DFT results

| Crystal | Theory | Remark | Thermochemical threshold energy at 0 K [eV] |
|---|---|---|---|
| the gas-phase dissociative ionization e⁻ + Zr(OMe)4(OH2) → Zr(OMe)4⁺ + H2O + 2 e⁻ | PBE0-D3(BJ)//ωB97X-D3(BJ) | not checked against measurements | 9.17 |